Computed values

* K2MgZnSb2 (space group P-4m2): HSE06 computed band gap 0.8 eV
* LiCuSe (space group Pnma): HSE06 computed band gap 1.9 eV
* Li3MgCd2P3 (space group P3m1): HSE06 computed band gap 1.9 eV
* CsCu3Se2 (space group R-3m): DD-r2SCANH with spin-orbit coupling computed band gap 2.5 eV
* LiYTiO4 (space group Pbcm): HSE06 computed band gap 4.0 eV
* K2PdBr3Cl (space group Amm2): HSE06 computed band gap 2.5 eV
* LaYAg2Te4 (space group P-3m1): HSE06 computed band gap 1.1 eV
* Ag2CO3 (space group P21/m): HSE06 computed band gap 1.9 eV; vs observed: band gap 2.5 eV (monoclinic)
* Li2LuAlO4 (space group I-42m): DD-r2SCANH with spin-orbit coupling computed band gap 8.2 eV
* Mg2NbN3 (space group C2/c): r²SCAN computed band gap 1.7 eV
* LiH7S4O16 (space group P-1): evGW0 computed band gap 10.4 eV
* HgAu2S2 (space group P212121): r2SCAN+rVV10 computed band gap 1.1 eV
* Li2CoS2 (space group Cm): r²SCAN computed band gap 1.0 eV
* GdHBr (space group R-3m): r2SCAN+rVV10 computed band gap 0.0 eV
* LiScZrO4 (space group Pnma): HSE06 computed band gap 5.5 eV
* NbI4Br (space group I4): HSE06 computed band gap 1.6 eV